α-cristobalite SiO2(101) with 4.9 single silanols per nm², band of the umbrella of CH3 bonded to C (one mode per cell) at the reacting site after the step Hf-O-H* + ZnEt2 → Hf-O-ZnEt* + C2H6 (earlier: HfCl4 binds at O-H and loses Cl as HCl, then H2O replaces the grafted group's Cl with OH, releasing HCl (three times)), 1.6 nm² cell | r2SCAN+rVV10 (remark: not checked against measurements; the product may have lower forms) | infrared band strength per cell for out-of-plane polarisation 0.2 km/mol